Calculated properties

| Compound | Symmetry | System | measured | Functional | Result |
|---|---|---|---|---|---|
| AlCdAgTe3 | Cm | gallium replacing cadmium (Ga_Cd), 1 in 6 | - | DD-r2SCANH | computed largest gap near EF 0.519 eV; total spin magnetic moment of the cell 1 μB; largest local magnetic moment (spin contribution) 0.196 μB |
| baddeleyite titanium dioxide | - | palladium replacing titanium (Pd_Ti), 1 in 8 | undoped TiO2 (phase not stated): band gap 3.1 eV (298 K) | DFT-PBEsol | computed largest gap near EF 1.552 eV; computed energy separation between the highest filled and lowest empty states 1.552 eV |
| Ga4B3As7 | Cm | - | - | DFT-HSE06 | computed largest gap near EF 0.916 eV; computed energy separation between the highest filled and lowest empty states 0.916 eV |
| ordered CdS0.8Te0.2 | I-4m2 | iodine replacing tellurium (I_Te), 1 in 5 | CdS0.8Te0.2 (alloy, wurtzite, P63mc): optical gap 2.0 eV (film, direct allowed transition, optical transmission) | DFT-HSE06 | computed largest gap near EF 1.488 eV; computed energy separation between the highest filled and lowest empty states 0.000 eV |